{"formula": "Pt3Cu3Al2", "sg": "Pmmm, no. 47", "xc": "DFT (r2SCAN)", "interband ε2 (3 eV)": 11, "interband ε2 (5 eV)": 6.0}
{"formula": "Ca2ScPt4Ga3", "sg": "P-4m2, no. 115", "xc": "DFT (r2SCAN)", "field gradient Vzz (Ca) [×10²¹ V/m²]": 1.14, "field gradient's asymmetry (Ca)": 0.03, "quadrupole coupling size (Ca) [MHz]": 1.13, "highest NQR line (Ca) [MHz]": 0.242, "field gradient Vzz (Sc) [×10²¹ V/m²]": 1.02, "field gradient's asymmetry (Sc)": 0.00}
{"formula": "Ca2Ag3Ge", "sg": "Fmmm, no. 69", "xc": "DFT (r2SCAN)", "unscreened plasma energy of free electrons [eV]": 3.64, "least unscreened plasma energy over polarisations [eV]": 3.46, "lowest plasmon [eV]": 8.60, "plasmonic quality −ε1/ε2 at 633 nm": 0.71, "sunlight absorbed by an opaque piece [%]": 37, "daylight through a 10 nm film [%]": 38}
{"formula": "Sc5Pd2", "sg": "Ibam, no. 72", "xc": "DFT (r2SCAN)", "plasma frequency [eV]": 1.83, "rms Fermi velocity [×10⁵ m/s]": 1.62, "resistivity times mean free path [×10⁻¹⁶ Ω m²]": 26.5, "lowest plasma frequency [eV]": 1.47, "highest plasma frequency [eV]": 2.33, "resistivity times mean free path along best axis [×10⁻¹⁶ Ω m²]": 17.7}
{"formula": "ZnNi9O10", "sg": "P-1", "xc": "r2SCAN+U", "electrons per atom (filled shells, Zn 3d)": 9.9, "band centre from the valence band top (filled shells, Zn 3d) [eV]": -4.83, "electrons per atom (filled shells, Ni 3d)": 8.2, "band centre from the valence band top (filled shells, Ni 3d) [eV]": -2.79, "electrons per atom (filled shells, O 2p)": 5.3, "band centre from the valence band top (filled shells, O 2p) [eV]": -3.33}
{"formula": "Am2Ti2O7", "sg": "Cmc21, no. 36", "xc": "DFT (r2SCAN)", "electrons per atom (filled shells, O 2p)": 4.8, "band centre from the valence band top (filled shells, O 2p) [eV]": -4.25}
{"formula": "bismuth(III) sulfate", "sg": "C2/c, no. 15", "xc": "r2SCAN shifted to the HSE06 gap", "refractive index at long wavelengths": 1.75, "electronic permittivity": 3.08, "refractive index at 589 nm": 1.78, "birefringence at long wavelengths": 0.019, "birefringence at 589 nm": 0.021, "Abbe number": 40}
{"formula": "In5Ga7", "sg": "P1, no. 1", "xc": "DFT (r2SCAN)", "states at the Fermi level per eV per atom of its element (In 5s)": 0.096, "states at the Fermi level per eV per atom of its element (In 5p)": 0.26, "states at the Fermi level per eV per atom of its element (Ga 4s)": 0.068, "states at the Fermi level per eV per atom of its element (Ga 4p)": 0.26}